Simulation summary

Calculations on the Na_Hf defect in m-hafnia (net spin moment: 0 μB for charge -1, 1 μB for charge -2) with r2SCAN meta-GGA (remark: one charge is never the lowest (negative U); one vibration describes it poorly; from an extrapolated curve; such barriers missed their lab check, and real ones can be far lower) yield a classical thermal barrier for electron capture from the 1D configuration-coordinate model, starting charge state -1 of 0.04 eV.
With DD-r2SCAN, we obtain for the Os_Si defect in beta-silicon nitride (net spin moment: 1 μB for charge -3, 2 μB for charge -4) (remark: one charge is never the lowest (negative U); the spin is unsure; an unsure charge correction; such barriers missed their lab check, and real ones can be far lower) a classical thermal barrier for electron capture from the 1D configuration-coordinate model, starting charge state -3 of 0.08 eV and a nonradiative electron capture barrier in the Marcus approximation, charge state -3 before capture of 0.09 eV.
Calculations on Sb on Si's site next to interstitial Cl in diamond cubic Si (Fd-3m) (net spin 1 μB at charge +1 and 0 μB at charge 0, in a metastable form at charge +1) with r2SCAN meta-GGA (remark: it has rearranged away from the named sites; one charge is never the lowest (negative U); the pair isn't bound at some charges; from an extrapolated curve; such barriers missed their lab check, and real ones can be far lower) yield a classical hole trapping barrier from configuration-coordinate potential energy curves, defect charge 0 before capture of 0.02 eV.